Calculated properties

Compound & Space group & Case & Method & Result \\
\hline
Zn$_{2}$SnSe$_{4}$ & I$\bar{4}$2m, No. 121 & light: 520, lifetime: 1, gap: HSE06, bands: semilocal & a photovoltaic cell's simulation (drift-diffusion, with HSE06's gap and AMSET on r2SCAN's bands) & PCE under a 520 nm laser 54.9 %; Voc (520 nm laser) 1.54 V; J$_{sc}$/P$_{in}$ (520 nm laser) 413 mA/W; fill factor (FF) under a 520 nm laser 86 % \\
zinc telluride & P6$_{4}$22, No. 181 & - & a photovoltaic cell's simulation (drift-diffusion, with HSE06's gap and AMSET on r2SCAN's bands) & PCE under a 520 nm laser 29.1 %; fill factor (FF) under a 520 nm laser 82 %; J$_{sc}$/P$_{in}$ (520 nm laser) 383 mA/W; Voc (520 nm laser) 0.93 V \\
Bi$_{2}$Mg$_{8}$Te$_{5}$ & C2, No. 5 & light: 520, lifetime: 1, gap: HSE06, bands: semilocal & a photovoltaic cell's simulation (drift-diffusion, with HSE06's gap and AMSET on r2SCAN's bands) & PCE under a 520 nm laser 49.0 %; Voc (520 nm laser) 1.46 V; J$_{sc}$/P$_{in}$ (520 nm laser) 406 mA/W; fill factor (FF) under a 520 nm laser 83 % \\
BaHfN$_{2}$ & P4/nmm, No. 129 & light: 520, lifetime: 1, gap: HSE06, bands: semilocal & a photovoltaic cell's simulation (drift-diffusion, with HSE06's gap and AMSET on r2SCAN's bands) & PCE under a 520 nm laser 59.9 %; Voc (520 nm laser) 1.73 V; J$_{sc}$/P$_{in}$ (520 nm laser) 400 mA/W; fill factor (FF) under a 520 nm laser 86 % \\